crystal; space group; system; theory; result
monoclinic indium aluminum gallium arsenide (In2AlGaAs4); #6; 1/1 superlattice; DFT (PBE); computed band gap 0.29 eV
titanium diselenide; -; two-dimensional structure, 2L, parallel orientation, Se eclipsing Se; optB88-vdW; work function 5.58 eV
Sb2 Se1 Te2; -; two-dimensional structure, bilayer, one layer rotated by 180°, Se directly above Te; PBE+D3(BJ); "lattice constant a 4.157 Å; mean distance to the nearest neighbour 2.947 Å; height between the outermost atoms 18.19 Å; spacing of the two layers' centres 10.91 Å"
orthorhombic titanium tin oxide (TiSnO4); #65; 1/1 superlattice; DFT (PBE); "shear modulus (Hill average) 97.85 GPa; Young's modulus (Hill average) 251.1 GPa; Poisson's ratio (Hill average) 0.283; longitudinal speed of sound in a polycrystal 7.666 km/s; transverse speed of sound in a polycrystal 4.217 km/s; elastic Debye temperature 618.2 K"
RbKNb2O6; Pma2; 2 + 2 superlattice; DFT (PBE); "density 4.140 g/cm³; mean distance to the nearest neighbour 2.082 Å; lattice constant a 5.444 Å; lattice constant b 10.87 Å; lattice constant c 5.508 Å; mean distance from K to its 12 nearest neighbours 3.169 Å"
monoclinic Ge1 Si3 Sn2; #8; -; WC; computed band gap 0.00 eV
monoclinic Ge2 Hf1 Si2 Ti1; #3; 2/2 superlattice; PET-OMat-S (machine-learned potential); "shear modulus (Hill average) 86.81 GPa; Young's modulus (Hill average) 210.3 GPa"
trigonal tantalum tin carbide (TaSnC2); #156; 2/2 superlattice; SevenNet-0 (machine-learned potential); bulk modulus 160 GPa